DFT results

At the PET-MAD-S 1.6 (machine-learned potential) level, tetragonal TaTi3 in #139 shows a V/N of 17.6 Å³/atom.

At the PBEsol level, tetragonal ScTiGe in #129 shows a V/N of 18.0 Å³/atom.